Simulation summary

[PBEsol+DMFT] (100) Cu2RhTi surface (space group I4/mmm, tetragonal), 3.6 Å film: calculated energy band gap = 0.00 eV
[DFT-r2SCAN] ordered Ge5Sn1.5Si0.5C (space group Cm, monoclinic): mean density of states in a window of roughly ±0.4 eV centred on E_F = 0.130 states/eV per atom, E_mix (ref. Ge5Si2C and Ge5Sn2C, both Cmm2) = 17.12 meV per atom
[DFT-r2SCAN] Nb6NiAu (space group Pm-3): mean density of states in a window of roughly ±0.4 eV centred on E_F = 1.135 states/eV per atom
[HSE12] β-Co2P2O7: magnetic moment per atom = 0.55 μB/atom
[DFT-HSE06] Sn3BaS4 (space group Pm, monoclinic), Al_Sn defect (site 3 of 3), 1 in 12: calculated maximum gap around the Fermi energy = 0.458 eV, calculated HOMO-LUMO energy gap ΔE_HL = 0.000 eV
[DFT-PBEsol] Ba2AgIn7 (space group P-4m2), neutral In vacancy (site 1 of 5), 30-atom cell: mean density of states in a window of roughly ±0.4 eV centred on E_F = 0.432 states/eV per atom
[DFT-PBEsol] Sn3La5Cl (space group P6_3/mcm, hexagonal) (remark: doubtful: the average over energy may be far from the value at the Fermi level itself, and can even change the other way): mean density of states in a window of roughly ±0.4 eV centred on E_F = 0.847 states/eV per atom
[DFT-r2SCAN] CuPdYLa (space group F-43m, cubic), Li_Cu defect, 1 in 8: ΔE_sub = 0.34 eV